Fe2P2O7 (C2/m, no. 12), (010) slab, 4.0 Å film / DFT-r2SCAN / surface energy 0.75 J/m2
BeHgZnS3 (Imm2, no. 44), (100) slab, 7.4 Å film / PET-OMAD-S (machine-learned potential) / surface energy 0.40 J/m2
Zr2Ni4ZnAl (P-3m1), (10-10) surface, 14.1 Å film / DFT-r2SCAN / surface energy 2.45 J/m2
La2GaAl5 (Amm2), (010) surface, 9.9 Å film / N12 (remark: doubtful: it includes the strain energy of another functional's geometry) / surface energy 1.35 J/m2
Sc3InN4 (Pmmn, no. 59), (100) slab, 8.0 Å film / HSE12 (remark: doubtful: it includes the strain energy of another functional's geometry) / surface energy 2.83 J/m2
RuGeSi (P4/nmm, no. 129), (001) slab, 5.4 Å film / DFT (LDA) (remark: doubtful: it includes the strain energy of another functional's geometry) / surface energy 1.34 J/m2
RhCoCuAl3 (Amm2, no. 38), (010) slab, 6.2 Å film / DFT (LDA) (remark: doubtful: it includes the strain energy of another functional's geometry) / surface energy 1.96 J/m2
Cd4ZnS4Se (Imm2, no. 44), (010) slab, 8.1 Å film / DFT-PBEsol / surface energy 0.40 J/m2